With r²SCAN, we obtain for RuAgSn4 intermetallic (I4/mcm) a color coordinate L* of 79, an a* of -1, a yellowness (b*) of -1 and a C* value in CIELAB color space of 2. With r²SCAN, we obtain for GaAl7N8 (Cm) an electron density-of-states effective mass of 0.30 m_e, an effective conduction band density of states (300 K) of 4.2e+18 cm⁻³, an energy distance from the lowest conduction band to the next of 1.01 eV, an effective mass (holes) of 1.1 m_e, a density-of-states mass md* for holes of 1.8 m_e and a valence band effective density of states Nv at 300 K of 5.9e+19 cm⁻³. Calculations on Cu2Mn3O8 (C2/m) with r2SCAN+U yield a shear elastic modulus of 75.4 GPa, an E-modulus of 195 GPa, a Poisson ratio (ν) of 0.29, a density ρ of 5.32 g/cm³, a bulk modulus of elasticity of 153 GPa and a universal elastic anisotropy (AU) of 0.95. Experimentally, it has a density of 5.23 g/cm³ (monoclinic, single crystal, directly measured density, not X-ray). With r2SCAN+rVV10, we obtain for gallium aluminum telluride (GaAlTe2) (Pnma) an E_above_hull of 94 meV per atom, a cohesive energy of 3.29 eV/atom, a density ρ of 4.96 g/cm³ and a heat of formation with spin-orbit effects included of -0.337 eV/atom. Calculations on Gd4O4(BO3)Cl (P2_1/c) with r²SCAN yield an average QTAIM charge of Gd of 2.16 e, an average QTAIM charge of B of 2.41 e, an average QTAIM charge of O of -1.47 e and an average QTAIM charge of Cl of -0.80 e. Calculations on calcium zinc tungsten oxide (Ca2ZnWO6) (C2/m) with r²SCAN yield a number of electrons in occupied 3d states per Zn atom of 9.9, a band center ε_3d − E_VBM of occupied Zn states of -4.12 eV, a number of electrons in occupied 5d states per W atom of 3.1, a band center ε_5d − E_VBM of occupied W states of -4.54 eV, a number of electrons in occupied 2p states per O atom of 5.1 and a band center ε_2p − E_VBM of occupied O states of -2.47 eV. With r²SCAN, we obtain for Ca2NiCu intermetallic (P2_1/m) an ε2 at 3 eV excluding the intraband (Drude) term of 8.5 and an ε2 at 5 eV excluding the intraband (Drude) term of 2.9. With r²SCAN, we obtain for zirconium cobalt germanide (Zr2Co2Ge) (C2/c) a magnetization M of 0.00 μB per atom. With r²SCAN, we obtain for titanium copper silicide (Ti2Cu3Si) (P6_3/mmc) an ε2 at 0.5 eV excluding the intraband (Drude) term of 69, an ε2 at 0.75 eV excluding the intraband (Drude) term of 48, an ε2 at 1 eV excluding the intraband (Drude) term of 43, an ε2 at 1.25 eV excluding the intraband (Drude) term of 31, an ε2 at 1.5 eV excluding the intraband (Drude) term of 23 and an ε2 at 2 eV excluding the intraband (Drude) term of 21. Calculations on Cs(Cl2)(NO3)2 (P-1) with r²SCAN yield a Js of 0.055 T and a spin polarization at the Fermi level of -100 %. With r²SCAN, we obtain for Ta3Ir5 intermetallic (Cmmm) a DOS(EF) (with SOC) of 0.64 per eV per atom and a cohesion energy calculated with SO coupling of 7.47 eV/atom. Calculations on SrPdBi3 (Pmn21) with r2SCAN+rVV10 yield a DOS(EF) (with SOC) of 0.49 per eV per atom.